Calculated properties

amorphous Si3N4 with 4.3 NH2 and 4.3 NH per nm², RuO4 adsorbed, 1.16 nm² cell
functional: transition-state theory on HSE06-D3(BJ)//r2SCAN+rVV10
remark: not checked against measurements; an electron probably moves on adsorption; its electronic state is in doubt; one patch of a glass that a learned potential made; the slab has a lower form
Arrhenius activation energy of molecular desorption at 250 °C: 0.67 eV
log10 of the first-order rate constant for molecular desorption in s⁻¹ at 150 °C: 9.8
log10 of the first-order rate constant for molecular desorption in s⁻¹ at 250 °C: 11.4
log10 of the first-order rate constant for molecular desorption in s⁻¹ at 350 °C: 12.4
log10 of the first-order rate constant for molecular desorption in s⁻¹ at 450 °C: 13.1

a-SiO$_2$ with an OH site density of 4.1 sites/nm², MoOCl4 adsorbed on a full inhibitor layer of acetic acid (bound by AcOH + OH* → C2H3O2* + H2O; 3.4 per nm²), less one molecule per cell,, supercell area of 1.45 nm²
functional: transition-state theory on HSE06-D3(BJ)//r2SCAN+rVV10
remark: not checked against measurements; one patch of a glass that a learned potential made; the slab has a lower form; with estimated vibrations
Arrhenius activation energy of molecular desorption at 400 °C: 0.97 eV
log10 of the first-order rate constant for molecular desorption in s⁻¹ at 250 °C: 8.1
log10 of the first-order rate constant for molecular desorption in s⁻¹ at 400 °C: 10.2
log10 of the first-order rate constant for molecular desorption in s⁻¹ at 550 °C: 11.5

bare Ru(0001), MoCl5 adsorbed on a full inhibitor layer of ethanol (bound by EtOH → C2H5O* + ½ H2; 5.7 per nm²), less one molecule per cell,, 1.57 nm² cell
functional: transition-state theory on r2SCAN+rVV10
remark: not checked against measurements; the inhibitors move aside, over an unknown barrier; with estimated vibrations
Arrhenius activation energy of molecular desorption at 400 °C: 4.85 eV
log10 of the desorption prefactor of the molecularly adsorbed species in s⁻¹ at 400 °C: 18.6
log10 of the first-order rate constant for molecular desorption in s⁻¹ at 250 °C: -28.1
log10 of the first-order rate constant for molecular desorption in s⁻¹ at 400 °C: -17.7
log10 of the first-order rate constant for molecular desorption in s⁻¹ at 550 °C: -11.1

W(110), with half a layer of O in threefold hollows (2×1), tetrakis(dimethylamido)hafnium adsorbed, 1.13 nm² cell
functional: transition-state theory on r2SCAN+rVV10
remark: not checked against measurements; the adsorbed molecule has a nearly broken bond
Arrhenius activation energy of molecular desorption at 250 °C: 2.90 eV
log10 of the desorption prefactor of the molecularly adsorbed species in s⁻¹ at 250 °C: 24.1
log10 of the first-order rate constant for molecular desorption in s⁻¹ at 150 °C: -10.5
log10 of the first-order rate constant for molecular desorption in s⁻¹ at 250 °C: -3.9
log10 of the first-order rate constant for molecular desorption in s⁻¹ at 350 °C: 0.6
log10 of the first-order rate constant for molecular desorption in s⁻¹ at 450 °C: 3.8